DFT results

Calculations on P on N's site next to a vacancy of Ga in wurtzite GaN in P63mc with HSE06 hybrid DFT (remark: P_N–v_Ga can rearrange into a lower defect) yield a binding energy (positive if they attract) (Fermi level at mid-gap) of 2.50 eV and a binding energy (positive if they attract) (Fermi level at the conduction band's bottom) of 1.23 eV.
With r2SCAN meta-GGA, we obtain for Ge migration by the vacancy mechanism in TiO2 in P42/mnm (rutile, on Ti's site, paired with a vacancy of Ti, charge -4) a migration barrier (along [0 0 1]) of 1.68 eV, a top of the highest hop in which the guest moves of 1.63 eV and a upper bound on the migration barrier (in all three dimensions) of 2.33 eV.
With r2SCAN with HSE06 band edges, we obtain for antisite Zn on the Sn sublattice (Zn_Sn) in zinc tin oxide ZnSn₂O₅ in Cmcm (remark: further charges may be stable) a unpaired electrons (charge 0) of 0.00, a unpaired electrons (charge -1) of 1 and a unpaired electrons (charge -2) of 0.00.
With r2SCAN meta-GGA, we obtain for the (101) facet of yttrium scandium indium oxide YSc₂InO in P4/mmm (outermost layer half a layer of ScInO, subsurface YSc) an outer atoms move out from slab middle (Sc) of 0.03 Å, an outer atoms move out from slab middle (In) of -0.12 Å and an outer atoms move out from slab middle (O) of -0.35 Å.
Calculations on antisite Se on the In sublattice (Se_In) in magnesium indium selenide Mg₂In₂Se₅ in P3̄m1 with HSE06 hybrid DFT yield a transition level above valence band (+1/0) of 0.39 eV, a transition level below conduction band (+1/0) of 1.06 eV, a transition level above valence band (0/-1) of 0.61 eV and a transition level below conduction band (0/-1) of 0.83 eV.
Calculations on Li at the Zn position (Li_Zn) in magnesium zinc telluride Mg₃ZnTe₄ in P4̄3m with r2SCAN+rVV10 with HSE06 band edges (remark: further charges may be stable) yield a unpaired electrons (charge 0) of 1 and a unpaired electrons (charge -1) of 0.00.
Calculations on Si vacancy in Ga2SiSe in I-42d with r2SCAN with HSE06 band edges (remark: further charges may be stable) yield a transition level above valence band (-1/-2) of 0.73 eV and a transition level below conduction band (-1/-2) of 1.03 eV.
Calculations on the (110) facet of Nd₂NCl₃ in Pbcn (outermost layer half a layer of Cl, subsurface Cl, from the bulk band edges) with r2SCAN meta-GGA (remark: 4f levels left out) yield an ionization potential of 6.4 eV.
Calculations on the (100) surface of Sr2ZnGe2O7 in P-421m (ending in half a plane of ZnO over O, from the bulk band edges) with r2SCAN meta-GGA yield an ionization potential of 6.5 eV.
Calculations on N at the O position (N_O) in ZrOS in P2₁3 with r2SCAN with HSE06 band edges yield a zero phonon line (electron capture at charge 0) of 2.74 eV, a relaxation energy (electron capture at charge 0) of 0.58 eV, a mean phonon energy (electron capture at charge 0) of 39 meV, a lower bound on the Huang Rhys factor (electron capture at charge 0) of 14.9, a classical barrier to nonradiative capture (electron capture at charge 0) of 2.03 eV and an emission peak if radiative (electron capture at charge 0) of 2.16 eV.
With r2SCAN+rVV10 with HSE06 band edges, we obtain for antisite Se on the Cd sublattice (Se_Cd) in cadmium beryllium selenide Cd₄BeSe₅ in I4̄ (remark: further charges may be stable) a zero phonon line (electron capture at charge +1) of 1.51 eV, a relaxation energy (electron capture at charge +1) of 0.53 eV, a mean phonon energy (electron capture at charge +1) of 22 meV, a lower bound on the Huang Rhys factor (electron capture at charge +1) of 24.2, a classical barrier to nonradiative capture (electron capture at charge +1) of 0.44 eV and an emission peak if radiative (electron capture at charge +1) of 0.97 eV.
With r2SCAN meta-GGA, we obtain for the (110) surface of La3In5 in Cmcm (ending in In over In and 2 La) an outer atoms move out from slab middle (In) of -0.09 Å.
Calculations on a neutral Pt monovacancy (V_Pt) in intermetallic Pd₆Pt₃Sn in P2₁/m (in the platinum-rich limit, 2e position at fractional coordinates 0.95, 0.25, 0.6) with r2SCAN meta-GGA (remark: ends as Sn on Pt's site beside a vacancy of Sn) yield a unrelaxed formation energy of 1.24 eV and a change of net moment of 0.0 μB.
Calculations on F on O's site next to interstitial H in α-quartz GeO2 in P3121 with PBE0 yield a binding energy (positive if they attract) (F_O(+1) + H_i(+1) → F_O–H_i(+2)) of -0.39 eV and a binding energy (positive if they attract) (F_O(-1) + H_i(+1) → F_O–H_i(0)) of 1.21 eV.
With r2SCAN with HSE06 band edges, we obtain for F on O's site in HfTi3O8 in P-1 (site 2i at 0.42 0.63 0.65) (remark: further charges may be stable) a transition level above valence band (+1/0) of 3.42 eV and a transition level below conduction band (+1/0) of 0.64 eV.
With r2SCAN+rVV10 with HSE06 band edges, we obtain for the H interstitial (Hᵢ) in 1T-TiS₂ a transition level above valence band (+1/0) of 0.62 eV and a transition level below conduction band (+1/0) of 0.00 eV.
Calculations on SiO₂ in C222₁ with r2SCAN meta-GGA yield an energy above hull of 9 meV/atom, a cohesive energy of 6.46 eV/atom and a density of 2.23 g/cm³. In the lab, it shows a density of 2.26 g/cm³ (α-tridymite, natural mineral). In the lab, SiO2 (phase not stated) shows a cohesive energy of 6.43 eV per atom (heats of formation).
Calculations on the (0001) facet of lead tin telluride PbSnTe₂ in R3̄m (outermost layer half a layer of Pb, subsurface Te, from the bulk band edges) with r2SCAN+rVV10 yield an electron affinity of 3.3 eV.
With r2SCAN meta-GGA, we obtain for the (001) facet of intermetallic ScVPt₂Sn₂ in Pmn2₁ (outermost layer half a layer of Pt, subsurface Pt, from the bulk band edges) an ionization potential of 4.4 eV.
Calculations on a neutral Cu monovacancy (V_Cu) in strontium copper oxide SrCu₂O₃ in Cmmm (Cu-rich chemical potentials) with r2SCAN meta-GGA yield a unrelaxed formation energy of 3.22 eV and a change of net moment of 1 μB.
With r2SCAN with HSE06 band edges, we obtain for Si at the As position (Si_As) in xenotime-type HoAsO₄ (remark: further charges may be stable; 4f levels left out) a transition level above valence band (0/-1) of 1.83 eV and a transition level below conduction band (0/-1) of 4.24 eV.
With r2SCAN with HSE06 band edges, we obtain for Mg on Al's site in kyanite (Al2SiO5) in P-1 (site 2i at 0.45 0.7 0.7) (remark: further charges may be stable) a zero phonon line (electron capture at charge 0) of 6.21 eV, a relaxation energy (electron capture at charge 0) of 1.46 eV, a mean phonon energy (electron capture at charge 0) of 86 meV, a lower bound on the Huang Rhys factor (electron capture at charge 0) of 17.1, a classical barrier to nonradiative capture (electron capture at charge 0) of 3.85 eV and an emission peak if radiative (electron capture at charge 0) of 4.74 eV.
With r2SCAN with HSE06 band edges, we obtain for Si at the Al position (Si_Al) in zinc indium aluminum oxide ZnInAlO₄ in Cmcm a transition level above valence band (+1/0) of 3.30 eV and a transition level below conduction band (+1/0) of 0.03 eV.
Calculations on the H interstitial (Hᵢ) in praseodymium gallium oxide Pr₄Ga₂O₉ in P2₁/c (at the chemical potential limit most favorable to the defect) with r2SCAN with HSE06 band edges yield a formation energy with Fermi level at valence band top (charge +1) of -2.40 eV and a formation energy with Fermi level at valence band top (charge -1) of 4.82 eV.
With r2SCAN with HSE06 band edges, we obtain for Al vacancy in InAlN2 in Pna21 (remark: further charges may be stable) a zero phonon line (hole capture at charge +1) of 1.63 eV, a relaxation energy (hole capture at charge +1) of 0.68 eV, a mean phonon energy (hole capture at charge +1) of 56 meV, a lower bound on the Huang Rhys factor (hole capture at charge +1) of 12.1, a classical barrier to nonradiative capture (hole capture at charge +1) of 0.34 eV and an emission peak if radiative (hole capture at charge +1) of 0.95 eV.
Calculations on the (001) facet of intermetallic BaMn₂Bi₂ in I4/mmm (outermost layer half a layer of Ba, subsurface Bi) with r2SCAN+rVV10 yield an outer atoms move out from slab middle (Ba) of -0.68 Å.
Calculations on antisite Zn on the Li sublattice (Zn_Li) in Li₃Zn₂SbO₆ in C2/m (4g site at (0, 0.33, 0), under growth conditions most favorable to the defect) with r2SCAN with HSE06 band edges (remark: further charges may be stable) yield a formation energy with Fermi level at valence band top (charge +1) of -2.29 eV and a formation energy with Fermi level at valence band top (charge -1) of 6.35 eV.
With r2SCAN meta-GGA, we obtain for a neutral O vacancy in WO3 in P4/nmm (site 2c at 0.25 0.25 0.51, O-rich) (remark: Another defect let the crystal relax to a form that is 6 meV per atom lower, so the crystal is unstable at 0 K, and these numbers are for the undistorted form) a defect formation energy of 2.2 eV.
Calculations on the (101) facet of magnesium titanium nitride MgTiN₂ in I4₁/amd (outermost layer MgN, subsurface TiN, from the bulk band edges) with HSE06 hybrid DFT yield an electron affinity of 3.2 eV.
With DD-RSH-CAM, we obtain for a Te monovacancy (V_Te) in GeAs₂Te₄ in R3̄m (6c site (0, 0, 0.13)) (remark: further charges may be stable) a transition level above valence band (+2/0) of 0.29 eV and a transition level below conduction band (+2/0) of 0.02 eV.
Calculations on Cu vacancy in LaBiCu2O2Se2 in P4mm with HSE06 hybrid DFT yield a transition level above valence band (0/-1) of 0.01 eV and a transition level below conduction band (0/-1) of 1.00 eV.
Calculations on P at the Si position (P_Si) in breyite (CaSiO₃) (2i site at (0.27, 0.77, 0.98), under the growth conditions most favorable for the defect) with r2SCAN with HSE06 band edges (remark: further charges may be stable) yield a formation energy with Fermi level at valence band top (charge +1) of -3.14 eV and a formation energy with Fermi level at valence band top (charge -1) of 6.87 eV.